First-principles data

Q: What does kinetic Monte Carlo on PET-MAD (a learned potential) give for oxygen on Rh_ML/Ir(111) exposed to 3 L O₂ at 400 K?
A: The oxygen coverage is 0.51 ML.

Task: estimate the kinetic Monte Carlo on PET-MAD (a learned potential) result for the aluminum (111) surface with adsorbed O from an O₂ exposure of 10 × 10⁻⁶ Torr·s at 450 K.
Answer: oxygen coverage 0.91 ML

Task: estimate the kinetic Monte Carlo on the mean of r²SCAN and BEEF-vdW result for the palladium (111) surface with adsorbed O from an O₂ exposure of 1 × 10⁻⁶ Torr·s at 700 K.
Answer: oxygen coverage 0.002 ML

Task: estimate the kinetic Monte Carlo on PET-MAD (a learned potential) result for oxygen on a monolayer of Pd on Pt(111), after 300 L of O2 at 600 K.
Answer: oxygen coverage 0.56 ML

Task: estimate the kinetic Monte Carlo on r²SCAN (our DFT code) result for O/Pt(111) at +2% strain after exposure to 10 L of O₂ at 450 K.
Answer: oxygen coverage 0.12 ML

Q: What does kinetic Monte Carlo on BEEF-vdW (VASP) give for the tungsten (110) surface with adsorbed O from an O₂ exposure of 2 × 10⁻⁶ Torr·s at 450 K?
A: The oxygen coverage is 0.32 ML.

Q: What does kinetic Monte Carlo on the mean of r²SCAN and BEEF-vdW give for oxygen on a monolayer of Pt on Ir(111), after 3 L of O2 at 350 K?
A: The oxygen coverage is 0.00 ML.

Task: estimate the kinetic Monte Carlo on r²SCAN (VASP) result for oxygen on Ru(0001), after 30 L of O2 at 200 K.
Answer: oxygen coverage 0.57 ML

Task: estimate the kinetic Monte Carlo on r²SCAN (our DFT code) result for the rhodium (111) surface with adsorbed O from an O₂ exposure of 100 × 10⁻⁶ Torr·s at 300 K.
Answer: oxygen coverage 0.35 ML

Task: estimate the kinetic Monte Carlo on the mean of r²SCAN and BEEF-vdW result for the zirconium (0001) surface with adsorbed O from an O₂ exposure of 1 × 10⁻⁶ Torr·s at 400 K.
Answer: oxygen coverage 0.11 ML

Q: What does kinetic Monte Carlo on PET-MAD (a learned potential) give for oxygen on Mo(110), after 300 L of O2 at 200 K?
A: The oxygen coverage is 0.90 ML.

Q: What does kinetic Monte Carlo on r²SCAN (our DFT code) give for oxygen on a monolayer of Ru on Pt(111), after 1.5 L of O2 at 400 K?
A: The oxygen coverage is 0.046 ML.

Q: What does kinetic Monte Carlo on r²SCAN (VASP) give for the vanadium (110) surface with adsorbed O from an O₂ exposure of 1000 × 10⁻⁶ Torr·s at 250 K?
A: The oxygen coverage is 1 ML.

Q: What does kinetic Monte Carlo on PET-MAD (a learned potential) give for oxygen on Ru_ML/Re(0001) exposed to 14 L O₂ at 400 K?
A: The oxygen coverage is 0.77 ML.

Q: What does kinetic Monte Carlo on r²SCAN (VASP) give for the iridium (111) surface with adsorbed O from an O₂ exposure of 30 × 10⁻⁶ Torr·s at 300 K?
A: The oxygen coverage is 0.42 ML.

Q: What does kinetic Monte Carlo on BEEF-vdW (VASP) give for oxygen on a monolayer of Pd on Au(111), after 3 L of O2 at 200 K?
A: The oxygen coverage is 0.056 ML.

Task: estimate the kinetic Monte Carlo on the mean of r²SCAN and BEEF-vdW result for oxygen on a monolayer of Rh on Pt(111), after 3 L of O2 at 350 K.
Answer: oxygen coverage 0.29 ML

Task: estimate the kinetic Monte Carlo on BEEF-vdW (VASP) result for oxygen on Rh_ML/Ru(0001) exposed to 30 L O₂ at 200 K.
Answer: oxygen coverage 0.34 ML